First-principles data

K$_{3}$LuBi$_{2}$O$_{8}$ (potassium lutetium bismuth oxide) (P$\bar{3}$m1) by HSE06 => theoretical smallest valence-to-conduction band gap at the same k-point 3.036 eV
Mg2 S1 Te1 (P3m1) by PBEsol => average volume per atom 27.5 Å³ per atom
Cd3 Pb1 S3 Se1 (Cm) by r²SCAN (remark: doubtful) => directional harmonic mean hole mass ⟨1/m$_{h}$*⟩⁻¹ 1.007 m₀
Cd4 Mg2 S1 Se4 Te1 (C2/m), ε$_{biax}$ = -0.75% in the (001) plane by LC-ωPBE (remark: doubtful) => theoretical electronic band gap 4.75 eV
Hg1 Se2 Te3 Zn4 (R3m), -2.4% [11$\bar{2}$0] uniaxial strain by r²SCAN => lowest zone-center optical phonon frequency (negative if imaginary) 17.75 cm⁻¹
Al3 As4 Ga2 P1 (Imm2) by N12 (remark: without LO-TO splitting) => maximum zone-center phonon frequency (no LO-TO splitting) 421 cm⁻¹
Ta$_{3}$W$_{2}$Ti intermetallic (P4/mmm) by EAM (force field) (remark: without LO-TO splitting) => maximum zone-center phonon frequency (no LO-TO splitting) 241 cm⁻¹
double perovskite MgLa$_{2}$GeO$_{6}$, +3% [11$\bar{2}$0] uniaxial strain by HSE12+SOC => average volume per atom 11.8 Å³ per atom
TaV2W3 (Amm2) by MS-PBEl => average volume per atom 15.2 Å³ per atom
Al3BN2P2 (Pm) by PET-OMat-S (machine-learned potential) => average volume per atom 13.4 Å³ per atom
MgZrP$_{2}$ (magnesium zirconium phosphide) (R$\bar{3}$m) by r²SCAN => average DOS within approximately ±0.2 eV of the Fermi level 0.146 states/eV per atom
ErPtBi intermetallic (F$\bar{4}$3m), under biaxial strain of +2% in the (001) plane, other dimensions fixed by PBEsol => mean distance to the closest neighbouring atom 2.920 Å, smallest first-neighbour distance of erbium 2.920 Å, d$_{max}$ from Er to its first coordination shell 2.920 Å
Ge1 Hf2 Pt2 Sn1 (R3m) by PET-MAD-S 1.6 (machine-learned potential) => formation energy -1.05 eV atom⁻¹
RbNa$_{2}$P (rubidium sodium phosphide) (Fm$\bar{3}$m) by MACE-MPA-0 (machine-learned potential) => formation energy -0.22 eV atom⁻¹
HfTiMnNi intermetallic (P4mm), same cell size and shape as HfTiMnRh by r²SCAN => average DOS within approximately ±0.2 eV of the Fermi level 0.667 states/eV per atom, mean Fermi speed 3.508 10⁵ m/s
C1 N2 Zn1 (I$\bar{4}$2d), -1.5% axial strain along [110] at fixed cross-section by r²SCAN => ΔE vs. the undeformed cell 0.860 meV/atom, applied uniaxial stress (σ > 0 for tension) -1.411 GPa
Cd3 Mg1 S2 Te2 (R3m) by optB86b-vdW (remark: doubtful: the gap is so narrow that the bands may be crossed or inverted) => theoretical smallest valence-to-conduction band gap at the same k-point 0.071 eV
HfZr2S6 (R-3) by r²SCAN => theoretical electronic band gap 1.22 eV
C1 N3 Ta2 W2 (Pm) by PBEsol => electrical resistivity at 300 K 21.4 micro-ohm cm
Al4 As1 N3 (Pmm2) by vdW-DF3-opt2 => average DOS within approximately ±0.2 eV of the Fermi level 0.104 states/eV per atom
Pb1 Se1 Sn1 Te3 Zn2 (Pm), same cell size and shape as SnPbCd$_{2}$SeTe$_{3}$ by HSE06 => theoretical smallest valence-to-conduction band gap at the same k-point 0.896 eV
In2Al2NSb3 (Pmm2) by PBEsol => formation energy 0.02 eV atom⁻¹
LaHgHfAs$_{3}$ (lanthanum mercury hafnium arsenide) (P2$_{1}$/m) by PBEsol => average volume per atom 22.3 Å³ per atom
S1 Se1 W1 (R3m), under 4 GPa by rev-vdW-DF2 => average volume per atom 17.9 Å³ per atom